Calculated properties

crystal	functional	remark	ΔE_elec of reaction [eV]	ΔrG at 200 °C, pi = 1 bar for every gas [eV]	ΔrG at 300 °C, pi = 1 bar for every gas [eV]	ΔrG at 400 °C, pi = 1 bar for every gas [eV]
reaction 1/3 [CuI]3(g) + 1/4 SiH4(g) → Cu(s) + 1/4 SiI4(g) + 1/2 H2(g)	optB88-vdW//rev-vdW-DF2	this method missed its lab check, putting depositions too far uphill	-0.52	-0.51	-0.51	-0.50